InGaZnO4 in a low-density amorphous state at 5.24 g/cm³, O atom (neighbours Ga at 1.84 Å (which has 4 O), Zn at 1.88 Å (3 O), In at 2.15 Å (5 O); 2.98 Å from the defect) at an O vacancy (charge +2; the missing O was bonded to 1 In, 1 Ga and 1 Zn; nearest metals In at 2.2 Å, Zn at 2.2 Å, Ga at 2.8 Å, Zn at 3.1 Å and In at 3.5 Å) by LAK with a full core hole on r2SCAN geometries (remark: such values missed their lab check; a learned potential made the glass; includes a lasting rearrangement of the glass) -> shift of the onset of the O K-edge absorption (relative to the same atom without the defect) 0.16 eV, shift of the centroid of the O K-edge absorption (relative to the same atom without the defect) 0.07 eV